Computed values

r2SCAN meta-GGA gives GdAuOS (P2221) a nearest-neighbour bond length d(Gd–O) of 2.28 Å and a nearest-neighbour bond length d(Au–S) of 2.29 Å.
r2SCAN+rVV10 predicts that ordered Rb₀.₂₅K₀.₇₅Cl (Pm3̄m, No. 221) has a nearest-neighbour bond length d(K–Cl) of 3.16 Å and a nearest-neighbour bond length d(Rb–Cl) of 3.16 Å.
r2SCAN meta-GGA gives Al5As3Se3 (Pmm2) a nearest-neighbour bond length d(Al–Se) of 2.32 Å and a nearest-neighbour bond length d(Al–As) of 2.44 Å.
r2SCAN meta-GGA predicts that CrFeAl₄ (P4/mmm, No. 123) has a nearest-neighbour bond length d(Fe–Al) of 2.50 Å and a nearest-neighbour bond length d(Cr–Al) of 2.58 Å.
r2SCAN meta-GGA predicts that Li2MgSiS4 (Pmn21) has a nearest-neighbour bond length d(Si–S) of 2.13 Å, a nearest-neighbour bond length d(Li–S) of 2.39 Å and a nearest-neighbour bond length d(Mg–S) of 2.43 Å.
r2SCAN meta-GGA gives Mg₃ZrCo₈ (P3m1, No. 156) a distance between nearest cobalt atoms of 2.37 Å, a nearest-neighbour bond length d(Mg–Co) of 2.77 Å and a nearest-neighbour bond length d(Zr–Co) of 2.83 Å.
r2SCAN+U gives NaLiUI₆ (P3̄1c, No. 163) a nearest-neighbour bond length d(Li–I) of 3.03 Å, a nearest-neighbour bond length d(U–I) of 3.03 Å and a nearest-neighbour bond length d(Na–I) of 3.24 Å.
r2SCAN+rVV10 gives C₁₂H₁₆N₂O₆S₂ (P2₁/c, No. 14) a nearest-neighbour bond length d(H–N) of 1.02 Å, a nearest-neighbour bond length d(C–H) of 1.08 Å, a distance between nearest carbon atoms of 1.37 Å and a nearest-neighbour bond length d(O–S) of 1.45 Å.